We ran r2SCAN+U on La2NiO3F2 (C2/c) and found that its density is 6.52 g/cm³. When trigonal GaTaW8Se3S15 (#156) is calculated with r2SCAN+rVV10, the density is 6.94 g/cm³ and the cohesive energy is 5.58 eV/atom. When TaSi2P4 (P63/mmc) is calculated with r2SCAN, the density is 4.31 g/cm³, the cohesive energy is 4.77 eV/atom and the states at Fermi level is 0.339 per eV per atom. When monoclinic barium chromium vanadium oxide (Ba6Cr5VO24) (#11) is calculated with r2SCAN+U, the density is 4.51 g/cm³ and the energy above competing phases is 39 meV/atom. We ran r2SCAN+rVV10 on triclinic K19InSn(CN2)11 (#1) and found that its density is 2.41 g/cm³, its energy above competing phases is 41 meV/atom and its cohesive energy is 4.49 eV/atom. We ran r2SCAN on tetragonal barium ruthenium oxide (BaRuO4) (#88) and found that its density is 5.01 g/cm³, its energy above competing phases is 8 meV/atom and its cohesive energy is 5.09 eV/atom. We ran r2SCAN+rVV10 on orthorhombic As6O4Se5 (#31) and found that its density is 4.35 g/cm³, its energy above competing phases is 54 meV/atom and its cohesive energy is 3.48 eV/atom. We ran r2SCAN+rVV10 on monoclinic Cs2BeSiTe4 (#5) and found that its density is 4.50 g/cm³, its energy above competing phases is 0 meV/atom and its cohesive energy is 3.28 eV/atom. We ran r2SCAN+U on tetragonal strontium nickel niobium oxide (Sr2NiNbO6) (#87) and found that its density is 5.82 g/cm³, its energy above competing phases is 8 meV/atom and its states at Fermi level is 0.09 per eV per atom. We ran r2SCAN on La4Ir11 (P-3m1) and found that its density is 15.79 g/cm³, its energy above competing phases is 76 meV/atom, its cohesive energy is 6.82 eV/atom and its states at Fermi level is 0.70 per eV per atom. We ran r2SCAN on In3AlP4 (P-43m) and found that its density is 4.24 g/cm³, its energy above competing phases is 10 meV/atom and its cohesive energy is 3.51 eV/atom. We ran r2SCAN on tetragonal potassium manganese sulfide (KMnS2) (#119) and found that its density is 2.83 g/cm³, its energy above competing phases is 120 meV/atom, its cohesive energy is 3.56 eV/atom and its states at Fermi level is 0.41 per eV per atom. We ran r2SCAN+rVV10 on As2S3 (Pmn21) and found that its density is 3.11 g/cm³, its energy above competing phases is 21 meV/atom and its cohesive energy is 3.22 eV/atom. Experiment gives As2S3 (phase not stated) a density of 3.43 g/cm³ (printed as specific gravity) and a cohesive energy of 3.32 eV per atom (heats of formation). We ran r2SCAN+rVV10 on monoclinic Zn3TeO4F4 (#10) and found that its density is 5.70 g/cm³, its energy above competing phases is 15 meV/atom and its cohesive energy is 3.83 eV/atom. When orthorhombic RbYGeO4 (#62) is calculated with r2SCAN+rVV10, the density is 4.09 g/cm³, the energy above competing phases is 77 meV/atom and the cohesive energy is 5.53 eV/atom. We ran r2SCAN+rVV10 on cubic La3CBi (#221) and found that its density is 7.54 g/cm³, its energy above competing phases is 18 meV/atom, its cohesive energy is 5.24 eV/atom and its states at Fermi level is 0.73 per eV per atom. When orthorhombic CdSb2O6 (#62) is calculated with r2SCAN+rVV10, the density is 6.95 g/cm³, the energy above competing phases is 10 meV/atom and the cohesive energy is 4.27 eV/atom. When tetragonal ordered ZnTe0.5Se0.5 (#122) is calculated with r2SCAN+rVV10, the density is 5.57 g/cm³, the energy above competing phases is 14 meV/atom and the cohesive energy is 2.81 eV/atom. We ran r2SCAN on Ge2SiO6 (P21/c) and found that its density is 5.66 g/cm³ and its cohesive energy is 5.43 eV/atom. We ran r2SCAN+U on Ba3CaLaFe5O13 (P4/mmm) and found that its density is 5.86 g/cm³ and its energy above competing phases is 13 meV/atom. When orthorhombic titanium tin oxide (TiSn3O8) (#65) is calculated with r2SCAN, the density is 6.31 g/cm³, the energy above competing phases is 26 meV/atom and the cohesive energy is 5.31 eV/atom. We ran r2SCAN+rVV10 on cubic Ba3GeO (#204) and found that its density is 5.44 g/cm³, its energy above competing phases is 18 meV/atom and its cohesive energy is 4.26 eV/atom. We ran r2SCAN on tetragonal rubidium copper zinc telluride (RbCuZnTe2) (#119) and found that its density is 5.48 g/cm³, its energy above competing phases is 25 meV/atom and its cohesive energy is 2.78 eV/atom. We ran HSE06 on monoclinic ordered CaHf0.25Ti0.75O3 (#14) and found that its density is 4.87 g/cm³ and its energy above competing phases is 17 meV/atom. We ran r2SCAN+rVV10 on orthorhombic MgAl2Te3Se (#39) and found that its density is 4.22 g/cm³, its energy above competing phases is 49 meV/atom and its cohesive energy is 3.54 eV/atom. We ran r2SCAN on Ta7Hg2C6 (P-3m1) (no spin) and found that its density is 14.86 g/cm³, its cohesive energy is 7.37 eV/atom and its states at Fermi level is 0.383 per eV per atom. We ran r2SCAN+rVV10 on orthorhombic CsZr6Nb6Ge12Sb8Te4 (#69) and found that its density is 6.77 g/cm³, its energy above competing phases is 37 meV/atom, its cohesive energy is 4.90 eV/atom and its states at Fermi level is 0.30 per eV per atom. When Nb6Ni16Ge3As4 (I4/mmm) is calculated with r2SCAN, the density is 9.14 g/cm³, the energy above competing phases is 49 meV/atom, the cohesive energy is 5.06 eV/atom and the states at Fermi level is 0.79 per eV per atom. When monoclinic Sm2Ta2O7Cl2 (#12) is calculated with r2SCAN, the density is 7.48 g/cm³ and the energy above competing phases is -14 meV/atom. We ran r2SCAN on orthorhombic intermetallic La2PdGa (#59) and found that its density is 7.04 g/cm³, its energy above competing phases is 10 meV/atom, its cohesive energy is 4.46 eV/atom and its states at Fermi level is 0.71 per eV per atom. When perovskite CdVO3 (#62) is calculated with r2SCAN, the density is 6.65 g/cm³, the energy above competing phases is 44 meV/atom, the cohesive energy is 4.94 eV/atom and the states at Fermi level is 0.26 per eV per atom. We ran PBEsol on monoclinic tantalum vanadium telluride (TaV3Te2) (#12) and found that its density is 9.18 g/cm³, its energy above competing phases is 74 meV/atom and its states at Fermi level is 0.58 per eV per atom.